We ran HSE on TiGeO4 in I-4m2 (-3% biaxial (001) strain at constant perpendicular cell length) and found that its computed minimum direct energy gap is 4.545 eV, its strain energy per atom is 34.47 meV per atom and its avg. in-plane stress (+ = tension) is -18.03 GPa.

When β-Cu2HgI4 in I-42m (+3% uniaxial strain along [001], other dimensions held) is calculated with DFT-LDA, the wavenumber of the lowest-lying optical phonon at the Brillouin zone centre (negative if imaginary) is 39.86 1/cm.

When Sr2MnO2F2 in I4/mmm is calculated with MS-B86bl (remark: not the ground state; doubtful: so small a gap may close between the k-points), the computed band gap Eg is 0.08 eV.

When ordered Mg0.25Cd0.5Zn0.25S in P-42m is calculated with PET-OMAD-S (machine-learned potential), the K0 is 62 GPa.

We ran GGA-PBEsol on ordered Hg0.5Zn0.5O in C222 (remark: without LO-TO splitting) and found that its highest optical phonon frequency at Γ is 508 1/cm.

When MoW2Co in Ama2 is calculated with SevenNet-0 (machine-learned potential), the K0 is 328 GPa.

We ran rVV10 on SiAsS in P-1 (ε_[100] = +2.4%, uniaxial) (remark: without LO-TO splitting) and found that its highest optical phonon frequency at Γ is 499 1/cm.

When Zn2Si in Fm-3m (biaxially strained by -1% in the (001) plane) is calculated with r²SCAN, the V/N is 16.5 A^3/atom.

When SrTiO3 in R3c is calculated with r²SCAN, the wavenumber of the lowest-lying optical phonon at the Brillouin zone centre (negative if imaginary) is 23.85 1/cm, the average high-frequency dielectric constant is 5.489, the isotropically averaged refractive index n(λ → ∞) is 2.343 and the extraordinary minus ordinary refractive index is -0.030. When SrTiO3 (Pm-3m) is measured, the refractive index is 2.49 (average index, visible). When SrTiO3 (perovskite, Pm-3m) is measured, the electronic permittivity is 5.2. When SrTiO3 (phase not stated) is measured, the size of the birefringence is 0.0024 (single crystal, fully 18O-substituted, approximate low-temperature maximum, under 1.40 kV/cm along [110], rotating analyzer).

When MgHfCoGa in F-43m (in the unit cell of MgHfRhGa) is calculated with HSE, the net magnetization is 0.42 μB/atom.

When Rb2TaSI5 in I4mm (on the lattice of Rb2TaSBr5) is calculated with HSE, the computed band gap Eg is 1.40 eV.

When L12 Ni3Ge (biaxially strained by -3% in the (111) plane) is calculated with HSE, the wavenumber of the lowest-lying optical phonon at the Brillouin zone centre (negative if imaginary) is 149.8 1/cm.